Calculated properties

Co3GaAl2 (P4/mmm) / r2SCAN / Δa/a (%) per 1% ΔV/V 0.35 / percent expansion of the c axis for 1% volume expansion 0.29
ScVSbO₆ (C2/c), T/K = 600 / r2SCAN+U / cubic anharmonic force as a percentage of the harmonic force at classical thermal displacements 20 / percentage contribution of four-phonon processes to the scattering of heat-carrying phonons 6 / percent of lattice heat conduction due to interband phonon tunneling 21
Mn₂Hf₃S₈ (C2/m) / HSE06 / high-frequency dielectric constant 7.12 / refractive index 2.67 / birefringence Δn 0.209 / R (below Eg) 0.207 / electronic polarizability volume 44.7 Å³ per formula unit
CdGeO₃ perovskite / r2SCAN / phonon cut-off frequency ν_max 747 cm^-1 / mean phonon frequency 346 cm^-1 / ΘD from the first moment of the phonon DOS 663 K / maximum phonon gap 7 cm^-1 / zero-point vibrational energy (ZPVE) 64.3 meV atom⁻¹ / heat capacity per unit mass at constant volume and 298 K 0.416 J/(g K)
Hg₃BeTe₄ (P-43m), CB electrons / HSE06 + spin-orbit coupling / thermopower at room temperature for a doping level of 1e+18 cm⁻³ -153 μV/K / thermopower at room temperature for a doping level of 1e+19 cm⁻³ -49 μV/K
perovskite HoScO₃, CB electrons / r2SCAN + spin-orbit coupling / thermopower at room temperature for a doping level of 1e+18 cm⁻³ -703 μV/K / thermopower at room temperature for a doping level of 1e+19 cm⁻³ -506 μV/K / thermopower at room temperature for a doping level of 1e+20 cm⁻³ -315 μV/K / thermopower at room temperature for a doping level of 1e+21 cm⁻³ -163 μV/K
LaScGeO5 (C2/c), electrons / HSE06 + spin-orbit coupling / thermopower at 900 K for a doping level of 1e+18 cm⁻³ -543 μV/K / thermopower at 900 K for a doping level of 1e+19 cm⁻³ -347 μV/K / thermopower at 900 K for a doping level of 1e+20 cm⁻³ -164 μV/K
HoBi₂O₄Cl (P4/mmm) / r2SCAN / frequency ω of the strongest infrared-active mode 277 cm^-1 / integrated molar absorption coefficient of the strongest IR band 4083 km/mol / total intensity of the IR-active modes 6726 km/mol / highest LO frequency of the IR-active modes 555 cm^-1
NiCoP₂O₇ (C2) / r2SCAN+U and HSE06 / high-frequency dielectric constant 3.08 / ionic dielectric constant 5.89 / refractive index 1.76 / birefringence Δn 0.023 / R (below Eg) 0.075 / electronic polarizability volume 11.5 Å³ per formula unit
NbOF₃ (Cmcm) / r2SCAN and r2SCAN+rVV10 / highest LO frequency of the IR-active modes 1031 cm^-1
Hf₄BN₃ (Pm-3m) / PBEsol + spin-orbit coupling / plasma frequency 5.6 eV / Fermi-surface rms of the electron group velocity 0.72 ×10⁶ m/s / electron–phonon coupling-weighted log-average phonon energy ħω_log 28 meV / Allen–Dynes root-mean-square phonon frequency ω2 43 meV / product λ⟨ω²⟩ of electron-phonon coupling strength and mean-square phonon energy 960 meV² / phonon energy at which the cumulative electron-phonon coupling λ(ω) reaches half its total 22 meV
InPSeS3 (P1) / r2SCAN and r2SCAN+rVV10 (remark: signs depend on the cell's orientation) / Pockels tensor component r42 -3.55 pm/V / Pockels tensor component r43 1.21 pm/V / Pockels tensor component r32 1.16 pm/V / Pockels tensor component r22 1.16 pm/V / Pockels tensor component r11 0.98 pm/V / Pockels tensor component r53 0.59 pm/V